DFT results

crystal  system  method  remark  shortest bond from adsorbate C to surface Ru [Å]  shortest bond from adsorbate H to surface Ru [Å]  largest change in C-H bond length on adsorption [Å]  largest change in C-C bond length on adsorption [Å]  largest change in Ru-C bond length on adsorption [Å]
Ru(EtCp)2 adsorbed on bare Ru(0001)  undissociated, 0.99 molecules/nm²  r²SCAN+rVV10  at best metastable, as a reacted form is lower in r2SCAN+rVV10  2.36  1.97  0.057  0.051  0.049